First-principles data

[rev-vdW-DF2] RuH* on Al-terminated RuAl(100): shortest bond from adsorbate Ru to surface Al = 2.46 Å, shortest bond from adsorbate Ru to surface Ru = 2.96 Å, Ru-H bond length within the adsorbate = 1.64 Å